DFT results

amorphous SiO2 with a surface OH density of 4.1 nm⁻², etch step (*O)SiF3 + HBr(g) → *OH + SiBrF3(g) (HBr breaking the last Si-O back bond; once the site has reacted with 2 HF), Si site with initial Si-F bond lengths of 1.56, 1.57 and 1.57 Å and Si-O of 1.60 Å, cleavage of the 1.60 Å bond, 1.45 nm² surface cell; r²SCAN+rVV10 (remark: one patch of a glass that a learned potential made; one site of one small amorphous model; the surface is metastable, as it has a lower form; charges from the smooth valence density); Bader charge of the reacting Si atom at the transition state 3.23 e; Bader charge of the reacting O atom at the transition state -1.56 e; Bader charge of the reacting Br atom at the transition state -0.62 e; Bader charge of the reacting H atom at the transition state 0.64 e